Computed values

| formula | space group | system | theory | result |
|---|---|---|---|---|
| MoNbTa4C3 | P3m1 | - | r2SCAN meta-GGA | density of electronic states g(E) within roughly 0.4 eV on either side of the Fermi level 0.321 states/eV per atom |
| Fe2Te | P-3m1 | sheet, 1-layer | DFT-LDA | net spin moment 0.9 μB/atom |